First-principles data

RbBF4 (rubidium fluoroborate) in No. 62, neutral vacancy on the B sublattice, B-rich chemical potentials by r2SCAN → unrelaxed formation energy 14.82 eV, change of net moment 1 μB